Computed values

| compound | symmetry | case | functional | result |
|---|---|---|---|---|
| Ta2Pd | P4/nmm | +1.5% shear strain between [001] and [100] | EAM (force field) | energy relative to the unstrained cell 1.012 meV/atom; shear stress 1.238 GPa |
| PbGe8Si3 | P3m1 | +2.25% shear strain between [1-100] and [11-20] | MACE-MPA-0 (machine-learned potential) | energy relative to the unstrained cell 1.350 meV/atom; shear stress 0.800 GPa |
| layered hexagonal MoMgN2 | - | +1.6% uniaxial strain along [11-20] | r²SCAN | energy relative to the unstrained cell 3.760 meV/atom; uniaxial stress, positive in tension 7.932 GPa |
| o-HfO2 | Pca2_1, #29 | +2% biaxial strain in the (100) plane, other dimensions held | PET-OMAD-S (machine-learned potential) | energy relative to the unstrained cell 14.00 meV/atom; mean in-plane stress, positive in tension 10.16 GPa |
| ordered Sc0.5In0.5N | R3m, #160 | +1.5% uniaxial strain along [0001], other dimensions held | r²SCAN | energy relative to the unstrained cell 2.274 meV/atom; uniaxial stress, positive in tension 3.528 GPa |
| ceria (CeO2) | Fm-3m | +1% biaxial strain in the (001) plane | r²SCAN | energy relative to the unstrained cell 2.848 meV/atom; mean in-plane stress, positive in tension 3.966 GPa |
| Ru3Nb2La | P4/mmm, #123 | +2.4% biaxial strain in the (100) plane | SevenNet-0 (machine-learned potential) | energy relative to the unstrained cell 8.841 meV/atom; mean in-plane stress, positive in tension 3.372 GPa |
| BiSbV2O8 | P2, #3 | +4.5% biaxial strain in the (100) plane | LDA | energy relative to the unstrained cell 16.45 meV/atom; mean in-plane stress, positive in tension 3.711 GPa |